When the cubic YB₆(111)/zinc-blende BeTe(110) interface is calculated with r²SCAN+rVV10 with HSE06 band edges (remark: this method failed a lab check: a barrier's change between two metals on one substrate), the electron Schottky barrier is 1.43 eV and the hole Schottky barrier is 0.950 eV. When the interface between Bi(0001) and Li₂O(110) is calculated with r²SCAN+rVV10 with HSE06 band edges, the electron Schottky barrier is 4.08 eV. When the cubic TiN(100)/cubic RuSi(100) interface is calculated with r²SCAN+rVV10 with HSE06 band edges (remark: this method failed a lab check: a barrier's change between two metals on one substrate), the electron Schottky barrier is 0.428 eV and the hole Schottky barrier is 0.268 eV. When Cr(110) on CaZrO3(001) (orthorhombic perovskite structure) is calculated with r²SCAN+rVV10 with HSE06 band edges, the electron Schottky barrier is 0.901 eV. We ran r²SCAN+rVV10 with HSE06 band edges on single-layer ZrS₃ supported on Pt(111) (remark: this method failed a lab check: a barrier's change between two contacts, against spectra) and found that its electron Schottky barrier is 0.219 eV and its hole Schottky barrier is 1.80 eV. When the hexagonal Hf(0001)/hexagonal WS₂(0001) interface is calculated with r²SCAN+rVV10 with HSE06 band edges (remark: this method failed a lab check: a barrier's change between two metals on one substrate), the electron Schottky barrier is 0.662 eV and the hole Schottky barrier is 0.842 eV. When the tetragonal CrO₂(100)/cubic CaSe(100) interface is calculated with r²SCAN+rVV10 with HSE06 band edges (remark: this method failed a lab check: a barrier's change between two metals on one substrate), the electron Schottky barrier is 2.67 eV and the hole Schottky barrier is 0.180 eV. We ran r²SCAN+rVV10 with HSE06 band edges on the interface between Pt(111) and LaGaO₃(010) and found that its electron Schottky barrier is 3.26 eV.